Calculated properties

Ge2BiSbTe5 in P1, triclinic, 67% unlike-species pairs, P1 ordering by LAK (remark: doubtful: it includes the strain energy of another functional's geometry) => energy relative to the Cm order 3.378 meV/atom
Sc2InN3 in P-3m1, at 3 GPa by PBE => static permittivity 45.8
manganese nickel aluminum carbide Mn6NiAlC2 in P4/mmm, tetragonal by PET-OMat-S (machine-learned potential) (remark: without LO-TO splitting) => top optical phonon 732 cm-1
PrBiS2Cl2 in P4mm, tetragonal by PBE+D3(BJ) => density 5.953 g/cm³, mean distance to the nearest neighbour 2.749 Å, lattice constant a 4.219 Å, lattice constant c 7.598 Å, mean distance from the S site to its first shell of neighbours 2.940 Å
NiAuSn6Bi2 in C2, -0.75% biaxial strain in the (010) plane by PET-OMat-S (machine-learned potential) => energy relative to the unstrained cell 0.882 meV/atom, mean in-plane stress, positive in tension -0.716 GPa
TiSi3C4 in P3m1, -4.5% uniaxial strain along [11-20] by LDA => mean electron mass 0.47 m_e
Sr2AsF in P4/mmm, tetragonal, under biaxial strain of -2% in the (001) plane by PBEsol => lattice constant a 4.898 Å, lattice constant c 4.098 Å, density 4.547 g/cm³, mean distance to the nearest neighbour 2.635 Å, shortest distance from As to its first shell of neighbours 3.193 Å, longest distance from As to its first shell of neighbours 3.193 Å
Mg-Nb-V compound Mg7Nb4V2 in R-3m, rhombohedral by PBE => net moment 0.00 μB/atom
copper indium aluminum oxide Cu3In2AlO6 in P-3m1, trigonal by HSEsol => calculated band gap 1.84 eV
Mg2PBr in P-6m2, +1.5% shear strain between [1-100] and [11-20] by PBE => mean electron mass 0.31 m_e
yttrium gallium nitride YGaN2 in P-4m2, tetragonal by r2SCAN+rVV10 => calculated smallest direct gap 2.019 eV
Co-Cu compound CoCu in Cmmm, orthorhombic, 10 GPa by PBE => density of states within about 0.2 eV of the Fermi level 0.954 states/eV per atom, mean Fermi velocity 3.279 10⁵ m/s, spin polarisation near the Fermi level -64.80 %, largest spin moment on one atom 1.613 μB
cobalt nickel oxide CoNiO4, two-dimensional structure by r²SCAN => ionization energy 8.29 eV
In3Al3N4P2 in P3m1, trigonal by PET-OMAD-S (machine-learned potential) => elastic constant C44 38.28 GPa, Poisson's ratio (Hill average) 0.335, Vickers hardness (empirical estimate) 6.454 GPa, longitudinal speed of sound in a polycrystal 6.063 km/s, transverse speed of sound in a polycrystal 3.020 km/s, elastic Debye temperature 400.0 K
lanthanum manganese nickel oxide La2MnNiO6 in Fm-3m, cubic by r²SCAN => volume 11.4 Å³/atom
PtIn2 in Fm-3m by PET-OMat-S (machine-learned potential) (remark: without LO-TO splitting) => top optical phonon 127 cm-1
aluminum phosphide AlP in P63mc, hexagonal, in the unit cell of AlAs by GW (G0W0 from PBE) => calculated band gap 2.82 eV; vs experiment: unstrained AlP (zincblende, F-43m): band gap 2.45 eV (298 K, indirect)
IrCu in P-6m2, on the lattice of CoCu by r²SCAN => density of states within about 0.2 eV of the Fermi level 0.821 states/eV per atom, mean Fermi velocity 4.327 10⁵ m/s
Ta-Nb-W-Mo compound Ta2NbWMo2 in Cmm2, orthorhombic, under biaxial strain of +0.5% in the (100) plane by SevenNet-l3i5 (machine-learned potential) => volume 17.1 Å³/atom
Zr-Nb compound ZrNb5 in P2/m, monoclinic by PBE => shortest distance from Zr to its first shell of neighbours 2.936 Å, longest distance from Zr to its first shell of neighbours 3.420 Å
Si4C3Ge in Amm2 by PBE+D3 => density of states within about 0.2 eV of the Fermi level 0.105 states/eV per atom
zirconium cobalt nickel germanide ZrCo2NiGe4 in Pm, monoclinic, in the unit cell of ZrPt2NiGe4 by RPBE => density of states within about 0.2 eV of the Fermi level 0.604 states/eV per atom
FeNi2TeO6 in R3, rhombohedral by MACE-MPA-0 (machine-learned potential) => shear modulus (Hill average) 65.42 GPa, Young's modulus (Hill average) 175.3 GPa, elastic constant C11 285.0 GPa, elastic constant C12 146.8 GPa, elastic constant C13 122.0 GPa, elastic constant C33 293.4 GPa
lithium tantalum vanadium selenide Li2TaVSe6 in R3, rhombohedral by PET-OMAD-S (machine-learned potential) => lowest optical phonon at the zone centre (negative if imaginary) 45.74 cm⁻¹